First-principles data

Formula, Space group, Theory, Result
In₂YS₃, P3̄m1, WC, elastic constant C33 93.92 GPa; elastic constant C44 25.89 GPa; Poisson's ratio from the Hill-averaged bulk and shear moduli 0.298; polycrystalline P-wave velocity 4.190 km s⁻¹; polycrystalline transverse sound velocity 2.249 km s⁻¹; Debye temperature from elastic wave velocities 259.5 K
PdRb₂F₆, P3̄m1, HSE, elastic constant C33 28.87 GPa; elastic constant C44 6.36 GPa; Poisson's ratio from the Hill-averaged bulk and shear moduli 0.307; polycrystalline P-wave velocity 2.820 km s⁻¹; polycrystalline transverse sound velocity 1.487 km s⁻¹; Debye temperature from elastic wave velocities 192.7 K
PdRuNb, P6₃/mmc, GGA-PBEsol, "elastic constant C33 461.8 GPa; elastic constant C44 70.81 GPa; Drude plasma energy ħω_p averaged over directions 4.353 eV; in-plane Drude plasma frequency 4.051 eV; free-carrier plasma energy in the c direction 4.901 eV; bulk resistivity × MFP, directional mean 12.05 10⁻¹⁶ Ω m²"
ZrYSb, P4/nmm, HSE, elastic constant C33 170.1 GPa; elastic constant C44 49.15 GPa; Poisson's ratio from the Hill-averaged bulk and shear moduli 0.286
Au5In, P-62m, GGA-PBEsol, elastic constant C33 194.2 GPa; elastic constant C44 24.11 GPa; Poisson's ratio from the Hill-averaged bulk and shear moduli 0.431; polycrystalline P-wave velocity 3.247 km s⁻¹; polycrystalline transverse sound velocity 1.129 km s⁻¹; Debye temperature from elastic wave velocities 147.0 K
Cs2PbCl5Br, I4mm, GGA-PBEsol, elastic constant C33 16.03 GPa; elastic constant C44 7.32 GPa; Poisson's ratio from the Hill-averaged bulk and shear moduli 0.272; polycrystalline P-wave velocity 2.109 km s⁻¹; polycrystalline transverse sound velocity 1.181 km s⁻¹; Debye temperature from elastic wave velocities 122.8 K
InZnTi₄P₂, P6̄m2, HSE, elastic constant C33 177.7 GPa; elastic constant C44 82.14 GPa; Poisson's ratio from the Hill-averaged bulk and shear moduli 0.258; polycrystalline P-wave velocity 6.086 km s⁻¹; polycrystalline transverse sound velocity 3.474 km s⁻¹; Debye temperature from elastic wave velocities 445.7 K
Cu₂LaSi₃, P6/mmm, HSEsol, elastic constant C33 244.5 GPa; elastic constant C44 50.39 GPa; Poisson's ratio from the Hill-averaged bulk and shear moduli 0.301; polycrystalline P-wave velocity 5.551 km s⁻¹; polycrystalline transverse sound velocity 2.959 km s⁻¹; Debye temperature from elastic wave velocities 392.1 K
Ga₅Rh₄Ru, P4/mmm, GGA-PBEsol, elastic constant C33 337.9 GPa; elastic constant C44 88.48 GPa; Poisson's ratio from the Hill-averaged bulk and shear moduli 0.319; polycrystalline P-wave velocity 5.586 km s⁻¹; polycrystalline transverse sound velocity 2.881 km s⁻¹; Debye temperature from elastic wave velocities 404.4 K
LiNa₃Se₂, P4̄m2, GGA-PBEsol, elastic constant C33 49.47 GPa; elastic constant C44 10.61 GPa; Poisson's ratio from the Hill-averaged bulk and shear moduli 0.289; polycrystalline P-wave velocity 4.081 km s⁻¹; polycrystalline transverse sound velocity 2.224 km s⁻¹; Debye temperature from elastic wave velocities 256.0 K
AgCaN, P4₂/mmc, GGA-PBEsol, elastic constant C33 105.8 GPa; elastic constant C44 27.44 GPa; Poisson's ratio from the Hill-averaged bulk and shear moduli 0.290; polycrystalline P-wave velocity 5.221 km s⁻¹; polycrystalline transverse sound velocity 2.837 km s⁻¹; Debye temperature from elastic wave velocities 366.3 K
CdZr3N4, I4/mmm, GGA-PBEsol, elastic constant C33 427.2 GPa; elastic constant C44 119.8 GPa; Poisson's ratio from the Hill-averaged bulk and shear moduli 0.256; polycrystalline P-wave velocity 7.453 km s⁻¹; polycrystalline transverse sound velocity 4.266 km s⁻¹; Debye temperature from elastic wave velocities 614.6 K
ZnLa₂O₂, I4/mmm, HSE, elastic constant C33 84.42 GPa; elastic constant C44 9.18 GPa; Poisson's ratio from the Hill-averaged bulk and shear moduli 0.324; polycrystalline P-wave velocity 3.969 km s⁻¹; polycrystalline transverse sound velocity 2.025 km s⁻¹; Debye temperature from elastic wave velocities 240.8 K
NbY₆Se₁₂, R3̄, GGA-PBEsol, elastic constant C33 84.12 GPa; elastic constant C44 12.31 GPa; Poisson's ratio from the Hill-averaged bulk and shear moduli 0.404; polycrystalline P-wave velocity 3.699 km s⁻¹; polycrystalline transverse sound velocity 1.485 km s⁻¹; Debye temperature from elastic wave velocities 169.7 K
Na2Mg2PAs, P4mm, GGA-PBEsol, elastic constant C33 69.81 GPa; elastic constant C44 16.44 GPa; Poisson's ratio from the Hill-averaged bulk and shear moduli 0.251; polycrystalline P-wave velocity 5.146 km s⁻¹; polycrystalline transverse sound velocity 2.968 km s⁻¹; Debye temperature from elastic wave velocities 350.6 K
GaYLa₂, P4/mmm, HSE, elastic constant C33 78.30 GPa; elastic constant C44 37.82 GPa; Poisson's ratio from the Hill-averaged bulk and shear moduli 0.207; polycrystalline P-wave velocity 3.638 km s⁻¹; polycrystalline transverse sound velocity 2.212 km s⁻¹; Debye temperature from elastic wave velocities 235.7 K